Calculated properties

## bare monoclinic HfO2(-111), surface O atom (bonded to 2 Hf, and to Si of the adsorbate; 0.1 Å above the adsorbate-free surface's top heavy atom) beside reacted SiF4 (split into F3Si (on Hf and O) and F (on Hf)), coverage 0.76 per nm²
HSE06 ΔSCF on r2SCAN+rVV10 geometries results
remark: its lab check passed, but had no case like this; other products may be lower
O 1s BE (vs. E_vac of the adsorbate-free surface, one-point calibration to experiment): 537.36 eV
O 1s relative binding energy (substrate line set to zero): 1.87 eV

## Si(100)-2×1:H, with a single H on every dimer atom, reaction Si-H* + AsH3 → Si-AsH2* + H2, surface cell area 1.18 nm²
ωB97M-V//r2SCAN+rVV10 results
remark: not checked against measurements
adsorbed-product state energy with respect to the isolated reactants: -0.40 eV
ΔE_rxn (separated reactants → separated products): -0.36 eV
energy cost of desorbing the volatile by-product: 0.04 eV

## Ag_Sn in free-standing monolayer SnO
dielectric-dependent range-separated hybrid r2SCAN results
favored charge state with the Fermi energy at the gap centre: -1 e
q_max (stable charge states): 1 e
most negative stable charge state: -1 e

## SiHI2_ads → SiI2_ads + H_ads on silicon-terminated TiSi2(111) with the C54 structure
RPBE//rev-vdW-DF2 results
remark: not checked against measurements
surface reaction energy ΔE, each adsorbate in its own cell: -0.03 eV

## oxygen-vacancy–sulfur complex near the interface of an amorphous Al2O3 film on amorphous InGaZnO4, at a depth of 0.6 Å in amorphous Al2O3 from interface 1
HSE06 results
remark: one site in one model
total spin magnetization in charge state +1: 1 μ_B
minimum bond length at the S atom (S–Al bond), charge state +1: 2.488 Å
net atomic charge on the S atom from IAO population analysis, charge state +1: -0.16 e
maximum on-site spin moment from Hirshfeld partitioning, on S, charge state +1: 0.56 μ_B

## amorphous SiO2 with 4.1 OH per nm², reaction [C2H3O2]* + Ru(acac)3 → acac* + [C2H3O2]Ru(acac)2 (Ru(acac)3 = tris(acetylacetonato)ruthenium) at a full inhibitor layer of acetic acid (bound by AcOH + OH* → C2H3O2* + H2O; 3.4 per nm²), 1.45 nm² cell
r2SCAN+rVV10 results
remark: not checked against measurements; from a constrained structure, not a true saddle; one patch of a glass that a learned potential made; the slab has a lower form
transition-state level, with the zero of energy at the separated reactants: 1.08 eV

## low-density a-InGaZnO4 model with ρ = 5.24 g·cm⁻³, O atom (bonded to 2 In and 2 Zn at 2.01 to 2.20 Å), no defects, quench #4
LAK on r2SCAN geometries results
remark: such values missed their lab check; a learned potential made the glass
NQCC C_Q for ¹⁷O: 2.86 MHz

## pair of neutral H and Bi atoms in vacuum, lowest-energy state found, separate α and β spatial orbitals
scalar-relativistic r2SCAN results
⟨S²⟩(R = 0.07 Å): 2.01
⟨S²⟩(R = 0.1 Å): 2.01
⟨S²⟩(R = 0.125 Å): 2.01
⟨S²⟩(R = 0.15 Å): 2.01
⟨S²⟩(R = 0.2 Å): 2.01
⟨S²⟩(R = 0.25 Å): 2.01

## amorphous In-Ga-Zn oxide (In:Ga:Zn = 2:3:1), 19 O atoms (those within 4 Å of the defect) at an O vacancy holding two H (charge 0; as two H on metals; the missing O was bonded to 2 In, 1 Ga and 1 Zn; nearest metals In at 1.8 Å, Ga at 2.1 Å, Zn at 2.4 Å, In at 2.4 Å and In at 3.4 Å)
r²SCAN results
remark: not checked against measurements; a learned potential made the glass
mean initial-state ΔEB(O 1s) relative to the same atoms with no defect: 0.00 eV

## gas-phase reaction Rh(C2H4)2Cp → Rh(C2H4)2 + Cp
ωB97M-V//PBE0-D3(BJ) in PySCF results
remark: not checked against measurements; unsure, as CCSD(T) disagrees
reaction enthalpy ΔrH at T = 298 K: 327.9 kJ/mol

## Ge(110) with a single hydrogen atom chemisorbed on each first-layer germanium atom, etch step (*Ge)(*GeH)GeF2 + HF(g) → (*Ge)GeF3 + *GeH2 (HF breaking the Ge-Ge chain bond; once the site has reacted with 1 HF), cell area 1.36 nm²
r2SCAN+rVV10 results
remark: its k-points omit Γ, so the gap may be too wide
vacuum-aligned HOMO level of the starting slab: -5.24 eV
slab conduction band minimum (CBM) including surface states, relative to vacuum, before reaction: -3.19 eV

## LuCd2 (P6/mmm), r2SCAN structure
r2SCAN + spin-orbit coupling + Boltzmann transport with a constant relaxation time results
remark: the same calculation in r2SCAN missed its lab check on Hall coefficients for a constant mean free path; the lattice has imaginary phonons at 295 K in one or more functionals; the mean Hall coefficient's sign depends on the scattering that is assumed
ordinary RH (B ∥ a, B → 0, 295 K): -1.04 ×10⁻¹⁰ m³/C
ordinary part of the weak-field Hall coefficient at 295 K for H//c (RH < 0 if electron-like): 2.71 ×10⁻¹⁰ m³/C
ordinary RH at 295 K (low-field limit, directional average, negative if electron-like): 0.210 ×10⁻¹⁰ m³/C